Calculated properties

We ran LDA on ordered In0.5Ga0.5P0.5Sb0.25As0.25 (Pmm2, #25) (1:1 superlattice) and found that its calculated band-gap energy is 0.00 eV.
We ran HSE06@PBE on In2AlGaAs2P2 (Pmm2) (1 + 1 superlattice) and found that its calculated band-gap energy is 1.46 eV.